Calculated properties

PBEsol gives LiBaSb (lithium barium antimonide) (No. 129) an elastic constant C44 of 17.55 GPa, a Poisson's ratio (Hill average) of 0.235, a longitudinal speed of sound in a polycrystal of 3.503 km/s, a transverse speed of sound in a polycrystal of 2.062 km/s and an elastic Debye temperature of 219.2 K.